Calculated properties

Compound, Space group, Case, Method, Calculated largest Eg near the Fermi energy [eV], Calculated gap between the highest occupied and lowest unoccupied levels [eV]
SrTiF6, Fm-3m, "In substituting for Ti, 1 in 4", LDA+U, 4.748, 0.000